polar orthorhombic (Pca21) Hf0.5Zr0.5O2 with Ga on 12.5% of the cation sites and compensating vacancies on 3.12% of the O sites, clamped to the polar phase's (111) plane at -2% biaxial strain, in its own lowest orientation, one quasi-random Hf14Zr14Ga4O62 cell | r2SCAN+rVV10 (remark: the best-oriented polar phase is strongly distorted) | effective coordination number of gallium: 5.0 | mean interatomic distance from Ga to its bonded neighbors: 1.946 Å | effective coordination number of hafnium: 6.4 | mean interatomic distance from Hf to its bonded neighbors: 2.108 Å | effective coordination number of zirconium: 6.4 | mean interatomic distance from Zr to its bonded neighbors: 2.120 Å